Q: What does PBEsol on HSE06 geometries give for substitutional iridium on the titanium site in rutile (titanium(IV) oxide) (charge +3, spin 1, about D2h symmetry, nucleus: Ti with 6 O at 1.91 to 2.09 Å, 3.65 Å from the atom with the most spin, mean of 4 alike) (remark: hardly checked against measurements for such a metal; the ground state is unsure)?
A: The A_iso(⁴⁷Ti) is -1.12 MHz and the ⁴⁷Ti anisotropic hyperfine coupling b (A∥ = a + 2b) is -0.20 MHz.